Calculated properties

crystal & space group & theory & mean atomic volume [A^3/atom] \\
\hline
Ce2Ru5Ge4 & Fmmm & r²SCAN & 18.3 \\